DFT results

PBEsol on rescaled r2SCAN geometries predicts that an isolated [111] wire in vacuum, 0.87 nm in diameter, of RuSi (ruthenium monosilicide) (space group Pm-3m) (24 atoms/cell, cell formula Ru12Si12, 300 K, I ∥ wire axis) (remark: not checked against measurements) has a Sharvin conductance at a Fermi-level offset of -0.2 eV of 5.30 G₀, a Sharvin conductance at a Fermi-level offset of -0.1 eV of 6.58 G₀, a Sharvin conductance at a Fermi-level offset of +0.1 eV of 6.65 G₀ and a Sharvin conductance at a Fermi-level offset of +0.2 eV of 6.34 G₀.
r²SCAN predicts that a free-standing 0.74 nm diameter [001] nanowire of Cu3Al (space group Pmmn) (with the a axis shorter than b, 16 atoms per repeat, as Al4Cu12, 300 K, current along the wire) (remark: not checked against measurements) has a ballistic Landauer conductance of 4.98 G₀, a ballistic conductance per unit area of 0.897 ×10¹⁵ S/m², a ratio of ballistic conductance per cross-sectional area to that of the bulk of 0.951 and a σ/σ_bulk (same constant τ) of 0.758.
r²SCAN gives an isolated [100] wire in vacuum, 0.75 nm in diameter, of Al3Os2 (space group I4/mmm) (10 atoms/cell, cell formula Al6Os4, 300 K, I ∥ wire axis) (remark: not checked against measurements; magnetic here, unlike the bulk, perhaps spuriously; functionals differ widely on its moments; another spin state competes; another spin state is nearly tied, and may conduct very differently) a Sharvin conductance at a Fermi-level offset of -0.2 eV of 5.09 G₀, a Sharvin conductance at a Fermi-level offset of -0.1 eV of 4.09 G₀, a Sharvin conductance at a Fermi-level offset of +0.1 eV of 3.61 G₀ and a Sharvin conductance at a Fermi-level offset of +0.2 eV of 3.95 G₀.
RPBE on rescaled PBEsol geometries predicts that an isolated [110] wire in vacuum, 0.61 nm in diameter, of Ni (nickel) (space group Fm-3m) (7 atoms/cell, 300 K, I ∥ wire axis) (remark: not checked against measurements) has a ballistic Landauer conductance of 7.91 G₀, a ballistic conductance per unit area of 1.96 ×10¹⁵ S/m², a ratio of ballistic conductance per cross-sectional area to that of the bulk of 1.13, a σ/σ_bulk (same constant τ) of 1.14 and a majority-spin ballistic conductance fraction G_maj/(G_maj + G_min) of 32 %.
PBEsol on rescaled r2SCAN geometries predicts that an isolated [100] wire in vacuum, 0.42 nm in diameter, of ZrSi2 (zirconium disilicide) (space group Cmcm) (3 atoms/cell, cell formula ZrSi2, 300 K, I ∥ wire axis) (remark: not checked against measurements; another spin state competes) has a Sharvin conductance at a Fermi-level offset of -0.2 eV of 1.82 G₀, a Sharvin conductance at a Fermi-level offset of -0.1 eV of 1.53 G₀, a Sharvin conductance at a Fermi-level offset of +0.1 eV of 1.92 G₀ and a Sharvin conductance at a Fermi-level offset of +0.2 eV of 2.83 G₀.
RPBE on rescaled r2SCAN geometries gives an isolated [100] wire in vacuum, 1.7 nm in diameter, of TaP (tantalum phosphide) (space group I41md) (48 atoms/cell, cell formula Ta24P24, 300 K, I ∥ wire axis) (remark: not checked against measurements) a ballistic Landauer conductance of 6.37 G₀, a ballistic conductance per unit area of 0.214 ×10¹⁵ S/m², a ratio of ballistic conductance per cross-sectional area to that of the bulk of 4.24, a σ/σ_bulk (same constant τ) of 1.39 and a majority-spin ballistic conductance fraction G_maj/(G_maj + G_min) of 55 %.
r²SCAN predicts that an isolated [10-10] wire in vacuum, 1.05 nm in diameter, of Re (rhenium) (space group P63/mmc) (28 atoms/cell, 300 K, I ∥ wire axis) (remark: not checked against measurements; magnetic here, unlike the bulk, perhaps spuriously; functionals differ widely on its moments) has a Sharvin conductance at a Fermi-level offset of -0.2 eV of 6.31 G₀, a Sharvin conductance at a Fermi-level offset of -0.1 eV of 5.39 G₀, a Sharvin conductance at a Fermi-level offset of +0.1 eV of 5.82 G₀ and a Sharvin conductance at a Fermi-level offset of +0.2 eV of 6.31 G₀.
RPBE on rescaled r2SCAN geometries gives an isolated [100] wire in vacuum, 0.48 nm in diameter, of AuAl2 (purple plague) (space group Fm-3m) (6 atoms/cell, cell formula Al4Au2, 300 K, I ∥ wire axis) (remark: not checked against measurements) a ballistic Landauer conductance of 2.97 G₀, a ballistic conductance per unit area of 1.24 ×10¹⁵ S/m², a ratio of ballistic conductance per cross-sectional area to that of the bulk of 1.71 and a σ/σ_bulk (same constant τ) of 1.33.
RPBE on rescaled r2SCAN geometries predicts that a free-standing 1.08 nm diameter [100] nanowire of ScAl (space group Pm-3m) (16 atoms per repeat, as Al8Sc8, 300 K, current along the wire) (remark: not checked against measurements; functionals differ widely on its moments; its moments gain little, and may vanish with more k-points) has a Sharvin conductance at a Fermi-level offset of -0.2 eV of 9.00 G₀, a Sharvin conductance at a Fermi-level offset of -0.1 eV of 6.43 G₀, a Sharvin conductance at a Fermi-level offset of +0.1 eV of 9.22 G₀ and a Sharvin conductance at a Fermi-level offset of +0.2 eV of 7.77 G₀.
PBEsol on rescaled r2SCAN geometries gives an isolated [111] wire in vacuum, 0.59 nm in diameter, of Mo3Si (trimolybdenum silicide) (space group Pm-3n) (16 atoms/cell, cell formula Mo12Si4, 300 K, I ∥ wire axis) (remark: not checked against measurements; functionals differ widely on its moments; gapped, so only thermal carriers conduct and the value is very unsure) a ballistic Landauer conductance of 0.157 G₀, a ballistic conductance per unit area of 0.0445 ×10¹⁵ S/m², a ratio of ballistic conductance per cross-sectional area to that of the bulk of 0.0576 and a σ/σ_bulk (same constant τ) of 0.0037.
PBEsol on rescaled r2SCAN geometries gives a free-standing 1.51 nm diameter [001] nanowire of TiSi2 (space group Cmcm) (45 atoms per repeat, as Ti15Si30, 300 K, current along the wire) (remark: not checked against measurements) a Sharvin conductance at a Fermi-level offset of -0.2 eV of 6.63 G₀, a Sharvin conductance at a Fermi-level offset of -0.1 eV of 6.75 G₀, a Sharvin conductance at a Fermi-level offset of +0.1 eV of 7.25 G₀ and a Sharvin conductance at a Fermi-level offset of +0.2 eV of 9.77 G₀.
PBEsol on rescaled r2SCAN geometries predicts that an isolated [110] wire in vacuum, 1.58 nm in diameter, of TiN (titanium nitride) (space group Fm-3m) (62 atoms/cell, cell formula Ti31N31, 300 K, I ∥ wire axis) (remark: not checked against measurements) has a ballistic Landauer conductance of 9.72 G₀, a ballistic conductance per unit area of 0.388 ×10¹⁵ S/m², a ratio of ballistic conductance per cross-sectional area to that of the bulk of 0.306, a σ/σ_bulk (same constant τ) of 0.136 and a majority-spin ballistic conductance fraction G_maj/(G_maj + G_min) of 49 %.
RPBE on rescaled r2SCAN geometries predicts that an isolated [2-1-10] wire in vacuum, 0.47 nm in diameter, of Al3Cu2 (space group P-3m1) (5 atoms/cell, cell formula Al3Cu2, 300 K, I ∥ wire axis) (remark: not checked against measurements; run without spin, though it may be magnetic) has a ballistic Landauer conductance of 2.89 G₀, a ballistic conductance per unit area of 1.22 ×10¹⁵ S/m², a ratio of ballistic conductance per cross-sectional area to that of the bulk of 2.00 and a σ/σ_bulk (same constant τ) of 1.47.
r²SCAN gives an isolated [0001] wire in vacuum, 0.84 nm in diameter, of Al3Ni2 (space group P-3m1) (20 atoms/cell, cell formula Al12Ni8, 300 K, I ∥ wire axis) (remark: not checked against measurements) a ballistic Landauer conductance of 7.66 G₀, a ballistic conductance per unit area of 1.07 ×10¹⁵ S/m², a ratio of ballistic conductance per cross-sectional area to that of the bulk of 2.51 and a σ/σ_bulk (same constant τ) of 1.37.
r²SCAN gives a free-standing 0.81 nm diameter [0001] nanowire of Pt2Al3 (space group P-3m1) (17 atoms per repeat, as Al10Pt7, 300 K, current along the wire) (remark: not checked against measurements) a ballistic Landauer conductance of 4.25 G₀, a ballistic conductance per unit area of 0.632 ×10¹⁵ S/m², a ratio of ballistic conductance per cross-sectional area to that of the bulk of 1.97 and a σ/σ_bulk (same constant τ) of 1.31.